Crystal & Symmetry & System & Theory & Result \\
\hline
Ba4Eu4Zn3PtO15 & P63mc & - & DFT (r2SCAN) & density ρ 7.50 g/cm3; formation energy with respect to competing phases 7 meV/atom; atomization energy per atom 5.08 eV atom⁻¹ \\
Ca6HgSn2Te9 & P-31m & - & DFT (r2SCAN) & density ρ 5.21 g/cm3; formation energy with respect to competing phases 71 meV/atom; atomization energy per atom 3.51 eV atom⁻¹ \\
Ag3As2O7 & P21/c & (11-1) surface & DFT (r2SCAN) & surface formation energy 0.4 J/m² \\
trigonal Y₂Al₂₅N₂₇ & P3m1 & - & DFT (r2SCAN) & ΔEf -1.6 eV atom⁻¹ \\
orthorhombic Hf₄Zr₂Ti₂N₉ & Immm & - & DFT (r2SCAN) & cell volume per atom 12 Å^3/atom \\
monoclinic Au₉Ti₂₄N₁₆ (001) surface & Cm & - & DFT (r2SCAN) & surface formation energy 1.1 J/m² \\
hexagonal LiPb₃SiSe₄I₃ (10-10) surface & P6₃ & same orientation, cut at a different position & DFT (r2SCAN) & surface formation energy 0.1 J/m² \\
rhombohedral Zr₄Tl₂C₃ & R-3m & - & DFT (r2SCAN) & density ρ 8.87 g/cm3; atomization energy per atom 6.27 eV atom⁻¹; density of states at the Fermi level 0.294 per eV per atom \\
NaSr5GeSe5 & Cm & - & DFT (r2SCAN) & cell volume per atom 30 Å^3/atom \\
KGdF4 & Pnma & - & hybrid DFT (HSE06) & theoretical electronic band gap 9.4 eV \\
NiPt3 & P63/mmc & - & DFT (r2SCAN) & cell volume per atom 14 Å^3/atom \\
ZnTa2O6 & Pbcn & - & DFT (r2SCAN) & density ρ 8.49 g/cm3; formation energy with respect to competing phases -17 meV/atom; atomization energy per atom 6.62 eV atom⁻¹ \\
rock-salt ZnS & Fm-3m & - & DFT (r2SCAN) & net magnetic moment μ 0.0 Bohr magnetons per atom \\
orthorhombic Li₄HfS₄ & Pnma & - & DFT (r2SCAN) & net magnetic moment μ 0.0 Bohr magnetons per atom \\
monoclinic Cu₃PSe₃S & Cm & - & DFT (r2SCAN) & bulk modulus 76 GPa \\
orthorhombic MgNi₂O₄ & Imma & element: O, face: (1 0 1) & r²SCAN+U & surface V_O formation energy 1.50 eV \\